1. Ta4Cr in I4/m: HSE06 hybrid DFT computed energy band gap 0.00 eV